Computed values

PdPt2RhSe4I2F2 (P1) / rev-vdW-DF2 / V/N 24.1 A^3/atom
Ac3GeS2 (Pmma) / DFT-r2SCAN / shear modulus μ 37 GPa / E-modulus 94 GPa
Cs2Cu6Sc5Sn6 (P3m1, no. 156) / r²SCAN+rVV10 / magnetic moment 0.00 μ_B/atom
ordered Ga0.75Al0.25N (Amm2, no. 38) / DFT-HSE06 / V/N 11.6 A^3/atom
N2O3Zr3 (P-1, no. 2), temperature: 1200 / PET-MAD, by heating in classical dynamics / lowest temperature at which the thermally averaged structure changes symmetry on heating in MD with a foundation-model potential 188 K
LuMoO12P3 (P21/c, no. 14) / DFT-r2SCAN / bulk modulus B0 50 GPa
HoAlO3 (Pnma) / DFT-HSE06 (remark: 4f levels left out) / calculated bandgap energy 7.64 eV
Ir24Si11Zn13 (P-3m1, no. 164) / DFT-r2SCAN / V/N 13.1 A^3/atom
CdAs2O6 (P-31m) / G₀W₀@r²SCAN / calculated minimum direct gap minus fundamental gap from G0W0, excluding exciton binding 0.47 eV
Ca3F2Nb4O12 (C2/c, no. 15), (7 1 -1)-oriented surface / DFT-r2SCAN / ionization energy 7.02 eV
Cd14SnTe16 (Cm) / r²SCAN+rVV10 / V/N 34.7 A^3/atom
Ag3F6In (R3, no. 146) / DD-RSH-CAM with spin-orbit coupling / calculated bandgap energy 5.08 eV
Ca2FNOSr (Pnma, no. 62), (0 0 1)-oriented surface / DFT-r2SCAN / VBM depth below vacuum (semi-local functional) 2.85 eV / depth of the conduction band minimum below the vacuum level in semilocal DFT 0.32 eV
AgAl2CuTe4 (I-4, no. 82) / DFT-r2SCAN / volumetric mass density 5.26 g/cm3 / E_compound − E_competing phases 7 meV per atom / cohesive energy per atom 3.30 eV per atom
In2S2Se (I41md, no. 109) / the study of doping limits (r²SCAN+rVV10, against HSE06's band edges) / p-type doping limit relative to the valence band maximum 0.47 eV
B6LuTa2 (R-3m, no. 166), (10-12)-oriented surface / DFT-r2SCAN / surface formation energy 2.49 J m-2